DFT results

- SrInGaSe4 (I222): PBEsol+SOC (remark: doubtful: it includes the strain energy of another functional's geometry) E_mix (ref. SrIn2Se4 and SrGa2Se4, both I422) 2.707 meV per atom